DFT results

Crystal, Space group, Functional, Mean coefficient of linear thermal expansion at 1300 K [×10⁻⁶ K⁻¹]
ordered In0.125Al0.875N, Cm, r2SCAN, 5.9